First-principles data

atomic H adsorbed on Ir(111) precovered with 13.6 F per nm² (1.03 nm² cell) was studied in rev-vdW-DF2, where its shortest H–Ir bond length between adsorbate and surface equals 1.60 Å.